Calculated properties

Crystal & Symmetry & System & Theory & Remark & Result \\
\hline
amorphous InGaZnO₄ with a surface OH density of 6.9 nm⁻² & - & band of the Al-O stretch of O bonded to Al, Ga and In (mixed with the Ga-O stretch of O bonded to Al, Ga and In; the higher in wavenumber of 2 such; one mode per cell) at the reacting site after the step O-H* + O-AlMe2* → (O)2AlMe* + CH4 (earlier: AlMe3 monomer binds at O-H and loses Me as CH4), supercell cross-section 1.2 nm² & DFT (PBEsol) & one small patch, and a learned potential made the glass; another conformer than in r2SCAN+rVV10; the product may have lower forms & average length of the bonds undergoing the stretching vibration 1.813 Å \\
elementary step CH₃C(O)₂CHC(CH₃)O* + O* → CH₃C(O)₂CHC(CH₂)O* + OH* on Rh(100) & - & - & harmonic transition-state theory on RPBE//rev-vdW-DF2 & a lower path, on which other bonds change too, may exist & log10 of the forward rate coefficient in s⁻¹ per surface site at 200 °C, for unit coverages of the reactants 1.9; log10 of the forward rate coefficient in s⁻¹ per surface site at 300 °C, for unit coverages of the reactants 3.6; log10 of the forward rate coefficient in s⁻¹ per surface site at 400 °C, for unit coverages of the reactants 4.8; log10(k_rev/s⁻¹) at 300 °C, per site at unit coverages 0.0 \\
a regular Hf-O bond near the interface of HfO2 on In-terminated InP(001) & - & 3.0 Å into the amorphous HfO2 from interface 1, the upper cation-terminated (001) face of InP against HfO2, total charge 0, reaction: Hf-O + H2 → Hf-H + H-O & HSE06 + transition-state theory with a kT/h prefactor & one path at one site in one model; the bonds that change differ from those named; may include a change elsewhere in the stack; not checked against measurements & common logarithm of the forward rate coefficient in s⁻¹, with zero-point correction, at 125 °C 6.6; common logarithm of the forward rate coefficient in s⁻¹, with zero-point correction, at 400 °C 9.4; zero-point-corrected log10 of the reverse reaction rate in s⁻¹ at 125 °C 6.2; zero-point-corrected log10 of the reverse reaction rate in s⁻¹ at 400 °C 9.2 \\
(101) face of α-cristobalite (SiO₂) bearing 4.9 single silanols (≡Si–OH) per square nanometre & - & reaction O-H* + Pd(acac)2 → O-Pd(acac)* + Hacac (first ligand exchange), slab area 1.63 nm² per cell & r2SCAN+rVV10 & not checked against measurements & E(pre-reaction complex) − E(surface) − E(gas-phase reactant) -1.52 eV; E(separated products) − E(separated reactants) 1.12 eV; reaction energy at the best site found, after byproduct desorption and relative to the separated reactants 0.29 eV; reaction energy from isolated reactants to adsorbed products (before desorption) -0.83 eV; energy change on desorption of the product molecule (adsorbed → gas) 1.95 eV \\
wurtzite GaN & - & aluminum-for-gallium substitution next to a silicon-for-gallium substitution, charge +1, Cs symmetry, local vibrational mode: the 2nd highest of 9 found about its light atoms, mainly a stretch of N-Si & HSE06 at r2SCAN's lattice & further local modes may be missing; may lie within the host's longitudinal optical band & ν_harm 782 cm^-1 \\
AlN (P63mc) with O on 1.39% of the N sites (6.7×10²⁰ cm⁻³) & - & periodic array of neutral dopants, at the undoped r2SCAN lattice, no spin-orbit coupling & TASK on r2SCAN geometries & not checked against measurements & root-mean-square matrix element for electron scattering by dopants, multiplied by the cell volume, at wavevector transfer 0.42 Å⁻¹ and 0.50 eV from the band edge 260 eV Å³ \\
4H-SiC & P63mc & Mg on Si's site next to vanadium (V, which isn't a vacancy) on Si's site, 4H polytype, charge -2, spin 1/2, on the quasi-cubic site of Si and the quasi-cubic site of Si, about C1 symmetry, nucleus: C with 2 Si at 1.81 to 1.82 Å, 1 V at 1.85 Å and 1 Mg at 2.11 Å, 1.85 Å from the atom with the most spin & DD-PBE0 on HSE06 geometries & - & ¹³C Fermi contact term a -23.4 MHz; b(¹³C) (where A∥ = a + 2b) -4.28 MHz; net unpaired spin inside the atomic Voronoi polyhedron -0.046 electrons \\
bare Si0.5Ge0.5(100), with buckled dimers (p(2×2)) & - & N atom (bonded to 2 C and Si, and to Si of the surface) of intact adsorbed SiMe3(NMe2), coverage 0.82 per nm² & PBEsol ΔSCF on r2SCAN+rVV10 geometries & its lab check passed, but had no case like this; one random arrangement of the alloy & N 1s BE (vs. E_vac of the adsorbate-free surface, one-point calibration to experiment) 405.31 eV \\
amorphous mixed oxide of indium, gallium and zinc in the atomic proportions 1:1:2 & - & O vacancy holding one H (charge 0; with one electron trapped on metals) & HSE06 on r2SCAN geometries & not checked against measurements; a learned potential made the glass; such forms are almost never the stable ones; some sites may ionize in a larger cell; some sites have a separate and much higher structure than the next lower charge's & square root of the second central moment of the full In, Ga and H EPR hyperfine pattern (mean over 22 sites) 297.5 mT; rms width of the whole ESR spectrum from In, Ga and H hyperfine splittings (smallest of 22 sites) 19.4 mT; rms width of the whole ESR spectrum from In, Ga and H hyperfine splittings (largest of 22 sites) 663.7 mT; 1σ variation in the total rms hyperfine broadening of the ESR spectrum by In, Ga and H nuclei over 22 sites 217.4 mT \\
amorphous mixed oxide of indium, gallium and zinc in the atomic proportions 2:3:1 & - & Ga atom (neighbours O at 1.86, 1.86, 1.91 and 2.11 Å; H at 1.63 Å; nearest metal Zn at 2.97 Å; 1.63 Å from the defect) at an O vacancy holding one H (charge -1; as H on metal; the missing O was bonded to 1 In, 2 Ga and 1 Zn; nearest metals Ga at 1.6 Å, Ga at 1.8 Å, Zn at 2.5 Å, In at 2.8 Å and Ga at 3.3 Å) & LAK ΔSCF on r2SCAN geometries & not checked against measurements; a learned potential made the glass; metals trap two of the electrons, and in HSE06 such forms are almost never as stable as charge +1; without the cell's charged background, about 0.2 eV higher per unit of positive charge & core-electron binding energy shift ΔCEBE of Ga 2p from the Ga mean in the defect-free film -0.62 eV \\
isolated slab with 7 metal-atom layers built from bulk ferroelectric Pca21 Hf₀.₅Zr₀.₅O₂ in the (001) orientation & - & polar axis along c, alternating Hf and Zr planes, clean surfaces labeled by the as-cut polarization & one-shot HSE06 on r2SCAN+rVV10 orbitals and geometries & not checked against measurements; the film left that phase as it relaxed, and what it became depends on the search & surface excess energy per unit area relative to the parent crystal, averaged over both sides 1.294 J/m2; energy above the bulk monoclinic (P21/c) polymorph 371.9 meV per cation \\
amorphous Ga-Zn oxide (Ga:Zn = 2:1) & - & O atom (bonded to 3 Ga at 1.85 to 1.95 Å), defect-free, quenched sample 5 & r2SCAN with semicore states & such values missed their lab check; a learned potential made the glass & nuclear quadrupole coupling constant C_Q of ¹⁷O 5.92 MHz \\